First-principles data

## dissociative electron ionisation of an isolated TaO(NH2)3 molecule giving neutral Ta(NH2)3, O⁺ and 2 outgoing electrons
ωB97M-V//ωB97X-D3(BJ) results
remark: not checked against measurements
thermochemical threshold E_th(0 K): 22.08 eV

## gas-phase electron–GeF2(NH2)2 collision process yielding the GeF(NH2)2⁺ fragment ion, a neutral F atom and 2 free electrons
CCSD(T)//ωB97X-D3(BJ) results
remark: not checked against measurements
thermochemical threshold E_th(0 K): 12.74 eV

## gas-phase dissociative electron attachment e⁻ + PdCp → Pd + Cp⁻
ωB97M-V//ωB97X-D3(BJ) results
remark: not checked against measurements; a structure keeps a stray imaginary mode
thermochemical threshold E_th(0 K): -0.06 eV

## gas-phase electron–CClBrI2 collision process yielding the CBrI2⁺ fragment ion, a neutral Cl atom and 2 free electrons
CCSD(T)//ωB97X-D3(BJ) results
thermochemical threshold E_th(0 K): 10.37 eV

## the gas-phase dissociative electron attachment e⁻ + OsI → Os⁻ + I
ωB97M-V//ωB97X-D3(BJ) results
remark: not checked against measurements
thermochemical threshold E_th(0 K): 1.58 eV

## gas-phase electron–GeS2 collision process yielding the GeS⁺ fragment ion, a neutral S atom and 2 free electrons
ωB97M-V//ωB97X-D3(BJ) results
remark: not checked against measurements
thermochemical threshold E_th(0 K): 12.47 eV

## fragmentation of gaseous Sb(SiH3)3 into Sb(SiH3)2 and SiH3⁻ upon electron capture
PBE0-D3(BJ)//ωB97X-D3(BJ) results
remark: not checked against measurements
thermochemical threshold E_th(0 K): 1.22 eV

## gas-phase dissociative electron attachment e⁻ + AlMe3(NH3) → AlMe2(NH3) + CH3⁻
r²SCAN-D4//ωB97X-D3(BJ) results
remark: not checked against measurements
thermochemical threshold E_th(0 K): 3.50 eV

## gas-phase dissociative ionization e⁻ + Ni(MeCp)(allyl) → Ni(allyl)⁺ + MeCp + 2 e⁻
r²SCAN-D4//ωB97X-D3(BJ) results
remark: not checked against measurements
thermochemical threshold E_th(0 K): 10.76 eV

## O⁻ formation from gaseous AsO2 by electron-induced ion-pair dissociation, leaving AsO⁺
ωB97M-V//ωB97X-D3(BJ) results
remark: not checked against measurements
thermochemical threshold E_th(0 K): 10.37 eV

## the gas-phase dissociative ionization e⁻ + InF2Cl → InFCl⁺ + F + 2 e⁻
CCSD(T)//ωB97X-D3(BJ) results
remark: not checked against measurements
thermochemical threshold E_th(0 K): 13.02 eV

## the gas-phase dissociative electron attachment e⁻ + Si(NH2)(OMe)3 → Si(OMe)3 + NH2⁻
PBE0-D3(BJ)//ωB97X-D3(BJ) results
remark: not checked against measurements
thermochemical threshold E_th(0 K): 4.19 eV

## gas-phase electron–CHF3 collision process yielding the CF3⁺ fragment ion, a neutral H atom and 2 free electrons
B2GP-PLYP-D3(BJ)//ωB97X-D3(BJ) results
remark: this method's mean absolute error is over its lab check's limit
thermochemical threshold E_th(0 K): 13.49 eV

## the gas-phase ion-pair formation e⁻ + InMe2(NC4H8) → InMe(NC4H8)⁺ + CH3⁻ + e⁻, ligand: pyrrolidino
PBE0-D3(BJ)//ωB97X-D3(BJ) results
remark: not checked against measurements
thermochemical threshold E_th(0 K): 8.70 eV

## gas-phase dissociative ionization e⁻ + RuCpCl(CO) → RuCl(CO)⁺ + Cp + 2 e⁻
PBE0-D3(BJ)//ωB97X-D3(BJ) results
remark: not checked against measurements
thermochemical threshold E_th(0 K): 12.47 eV

## gas-phase dissociative ionization e⁻ + NMe2 → MeN=CH2⁺ + H + 2 e⁻, parent molecule: dimethylaminyl radical
PBE0-D3(BJ)//ωB97X-D3(BJ) results
remark: not checked against measurements
thermochemical threshold E_th(0 K): 10.39 eV

## the gas-phase ion-pair formation e⁻ + Si(CF3)Cl3 → Si(CF3)Cl2⁺ + Cl⁻ + e⁻
B2GP-PLYP-D3(BJ)//ωB97X-D3(BJ) results
remark: not checked against measurements
thermochemical threshold E_th(0 K): 9.38 eV

## the gas-phase dissociative ionization e⁻ + LaMeCl2 → LaCl2⁺ + CH3 + 2 e⁻
ωB97M-V//ωB97X-D3(BJ) results
remark: not checked against measurements
thermochemical threshold E_th(0 K): 8.72 eV

## dissociative electron attachment to gas-phase WF4 yielding WF3⁻ + F
ωB97M-V//ωB97X-D3(BJ) results
remark: not checked against measurements
thermochemical threshold E_th(0 K): 4.25 eV

## gas-phase dissociative electron attachment e⁻ + LaH(vinyl)2 → LaH(vinyl)⁻ + C2H3
CCSD(T)//ωB97X-D3(BJ) results
remark: not checked against measurements; spin-contaminated
thermochemical threshold E_th(0 K): 2.54 eV

## gas-phase ion-pair formation e⁻ + AsH2(vinyl) → AsH(vinyl)⁺ + H⁻ + e⁻
ωB97M-V//ωB97X-D3(BJ) results
remark: not checked against measurements
thermochemical threshold E_th(0 K): 10.26 eV

## Cl⁻ formation from gaseous ReO2Cl3 by electron-induced ion-pair dissociation, leaving ReO2Cl2⁺
PBE0-D3(BJ)//ωB97X-D3(BJ) results
remark: not checked against measurements
thermochemical threshold E_th(0 K): 7.29 eV

## the gas-phase dissociative ionization e⁻ + GaH(OiPr) → Ga(OiPr) + H⁺ + 2 e⁻
r²SCAN-D4//ωB97X-D3(BJ) results
remark: not checked against measurements
thermochemical threshold E_th(0 K): 14.81 eV

## the gas-phase dissociative electron attachment e⁻ + HfCp2Me2 → HfCp2Me + CH3⁻
PBE0-D3(BJ)//ωB97X-D3(BJ) results
remark: not checked against measurements
thermochemical threshold E_th(0 K): 2.87 eV